Simulation summary

With DFT (r2SCAN), we obtain for monoclinic Ga2SbSeTe3 (Cm) (remark: doubtful: the cell and its end members may not have kept one structure) an excess enthalpy over a mechanical mixture of I4/m Ga2SbSe4 and I4/m Ga2SbTe4 of 1.972 meV per atom. With PET-MAD-S 1.6 (machine-learned potential), we obtain for monoclinic Ga2SbSe2Te2 (Cm) (remark: doubtful: the cell and its end members may not have kept one structure) an excess enthalpy over a mechanical mixture of I4/m Ga2SbSe4 and I4/m Ga2SbTe4 of 4.285 meV per atom.